Computed values

At the r2SCAN meta-GGA level, Hf2ZrC3 (space group #164) shows a shear modulus of 187 GPa and a Young's modulus of 445 GPa. At the r2SCAN meta-GGA level, the La2Pd3Ge5(021) surface (space group #72) shows a surface energy of 1.05 J/m2. According to r2SCAN meta-GGA, HfFeSn (space group #216) has a density of 9.77 g/cm³, an energy above competing phases of 129 meV/atom, a cohesive energy of 4.91 eV/atom and a states at Fermi level of 0.38 per eV per atom. According to r2SCAN meta-GGA, the La15CuO24(001) surface (space group #5) has a surface energy of 0.81 J/m2. At the r2SCAN meta-GGA level, Cu2InGaPb4 (space group #46) shows an energy of formation of 0.06 eV/atom. According to r2SCAN meta-GGA, CsWO3F (space group P-6) has a density of 5.96 g/cm³, an energy above competing phases of -17 meV/atom and a cohesive energy of 5.60 eV/atom. At the r2SCAN meta-GGA level, the epsilon-NbN(10-11) surface (space group #194) shows a work function of 3.95 eV. Experiment gives NbN (phase not stated) a work function of 3.92 eV. At the r2SCAN meta-GGA level, the Ac3GeS2(001) surface (space group #139) shows a work function of 2.03 eV. According to r²SCAN+U, interstitial H in Mg12FeO13 (space group R-3) has a binding energy of one added H atom of -3.01 eV, a volume that one added H atom takes up of 5.3 Å³ and a change of the cell's net moment with one H atom added of -1 μB. According to the study of doping limits (r²SCAN+rVV10, against HSE06's band edges), Li2InGaSi2Te2Se6 (space group #1) has a n-type doping limit below the conduction-band bottom of 1.40 eV, a p-type doping limit above the valence-band top of 0.87 eV and a lower doping limit of 0.87 eV. At the r2SCAN meta-GGA level, CaLaAgHgO4 (space group #13) shows a bulk modulus of 83 GPa. At the G0W0 from r²SCAN level, GaPO4 (space group P21/c) (start: r²SCAN, carriers: electrons) shows an electron mass by G0W0, in the lightest direction of 0.52 mₑ, an electron mass by G0W0, in the heaviest direction of 0.54 mₑ, an assured density-of-states mass of the electrons by G0W0 of 0.53 mₑ, a complexity factor of the electrons by G0W0 of 1 and an assured complexity factor of the electrons by G0W0 of 1. At the r2SCAN meta-GGA level, NbMo3Co4Si4 (space group #1) shows a mean energy of a set of vacancies of 2.22 eV. According to a learned potential, on a structure that the potential relaxed and DFT didn't, TlSeIO7 (space group #2) has a volume by a learned potential, on a structure that it relaxed and DFT didn't of 15.77 Å³ per atom, a formation energy by a learned potential, on a structure that it relaxed and DFT didn't of -0.595 eV per atom and an energy above rivals by a learned potential, on a structure that it relaxed and DFT didn't of 17 meV per atom. At the the study of a defect (r²SCAN, against HSE06's band edges) level, interstitial Li in LuAlO3 (space group P63cm) shows a defect's formation energy in mid-gap, under the growth that favours it of 0.53 eV and a mid-gap cost of interstitial Li from its element of -0.14 eV. At the r2SCAN meta-GGA level, BaPbF6 (space group R-3m) shows a net moment of 0.00 μB/atom. At the r2SCAN meta-GGA level, PdSn3V16O48 (space group #3) shows an energy of formation of -2.27 eV/atom. According to r2SCAN meta-GGA, NbPt (space group #129) has a bulk modulus of 224 GPa. At the derived from a search for surface states (r²SCAN+rVV10) level, Sr3PbSe4 (space group Pm-3m) shows a share of the crystal's semilocal gap that the face keeps of 74 %. According to r²SCAN+rVV10, KBe6IBr12 (space group R-3) has a volume of 28.1 Å³/atom. At the r2SCAN meta-GGA level, La2AlRhO6 (space group #148) shows a net moment of 0.00 μB/atom. At the r2SCAN meta-GGA level, K2PdSi5S12 (space group P4/mbm) shows a net moment of 0.00 μB/atom. At the r2SCAN meta-GGA level, Ni3Se4S2 (space group #58) shows a density of 5.80 g/cm³, an energy above competing phases of 30 meV/atom and a cohesive energy of 3.66 eV/atom. According to r2SCAN meta-GGA, the (012) surface of Zr4BN2 (space group Cmcm) has a surface energy of 2.09 J/m2. At the r²SCAN+rVV10 level, TlTaF8 (space group #12) shows a calculated band gap of 3.14 eV. According to r²SCAN+U+rVV10, CuCr2O7 (space group C2/c) has a density of 3.33 g/cm³ and an energy above competing phases of 68 meV/atom. At the r2SCAN meta-GGA level, BiAlWO6 (space group P31c) shows a density of 7.61 g/cm³, an energy above competing phases of 31 meV/atom and a cohesive energy of 5.76 eV/atom. At the r2SCAN meta-GGA level, Rb3KPd2Te2O10 (space group #59) shows a volume of 15.3 Å³/atom. At the HSE06 hybrid DFT level, CuZnGaO2(SO4) (space group #9) shows a volume of 20.1 Å³/atom. At the G0W0 from r²SCAN level, KMg2BiTe (space group Pnma) (start: r²SCAN) shows a least direct gap by G0W0 from r2SCAN of 2.13 eV and an excess of the least direct gap over the band gap by G0W0 from r2SCAN of 0.00 eV. According to r2SCAN meta-GGA, WP (space group #187) has a bulk modulus of 255 GPa. According to r²SCAN+U+rVV10, the (100) surface of CuZr2O5 (space group P-1) has a surface energy of 0.47 J/m2.